compound & space group & theory & remark & net magnetization [μB per atom] \\
\hline
tetragonal MnFe5Ni & I4mm & DFT (PBEsol) & doubtful & 1.4 \\